trigonal La$_2$PI$_2$ in P$\bar{3}$m1, no. 164 was studied in vdW-DF3-opt2, where its density equals 5.40 g/cm³, its energy above competing phases equals -47 meV/atom and its states at Fermi level equals 0.38 per eV per atom.